Computed values

MnCoAl2 (Cmcm, orthorhombic) by DFT (r2SCAN) → volumetric mass density 5.29 g cm⁻³, energy relative to the most stable decomposition products 129 meV per atom, atomization energy per atom 4.09 eV atom⁻¹, density of states at the Fermi level 0.30 per eV per atom
BaZr(BO3)2 (R-3, rhombohedral) by r2SCAN+rVV10 → volumetric mass density 4.44 g cm⁻³, energy relative to the most stable decomposition products -9 meV per atom, atomization energy per atom 7.01 eV atom⁻¹
inverse spinel MnFe2O4 (P4122, tetragonal) by r2SCAN+U → volumetric mass density 4.99 g cm⁻³, energy relative to the most stable decomposition products 22 meV per atom; vs expt.: MnFe2O4 (spinel, Fd-3m): density 4.969 g/cm³ (X-ray)
Mg3Au2Al5 (C2/m, monoclinic) by DFT (r2SCAN) → volumetric mass density 5.43 g cm⁻³, energy relative to the most stable decomposition products 113 meV per atom, atomization energy per atom 3.21 eV atom⁻¹, density of states at the Fermi level 0.34 per eV per atom